Computed values

crystal & symmetry & method & result \\
\hline
CaLaNi6Pt2B2 & P6/mmm & r²SCAN & N(E_F) with SOC 0.39 per eV per atom; atomization energy per atom with SOC 5.15 eV/atom \\
Cs6OsP4 & P6_3mc, No. 186 & r2SCAN+rVV10 & N(E_F) with SOC 0.34 per eV per atom \\
LaMn4Sb12 & Im-3 & r²SCAN & N(E_F) with SOC 0.40 per eV per atom \\
AgAu4Ga2 & C2/m, No. 12 & r²SCAN & N(E_F) with SOC 0.25 per eV per atom \\
MnFe4Pt15 & P4/mmm & r²SCAN & N(E_F) with SOC 0.77 per eV per atom; atomization energy per atom with SOC 5.26 eV/atom \\
NbNiSn & P63/mmc & r²SCAN & N(E_F) with SOC 0.69 per eV per atom \\
Sc2HfPd3 & Cmmm, No. 65 & r²SCAN & N(E_F) with SOC 0.72 per eV per atom \\
Sr2Cu4Sb3As & P-4m2, No. 115 & r²SCAN & N(E_F) with SOC 0.31 per eV per atom \\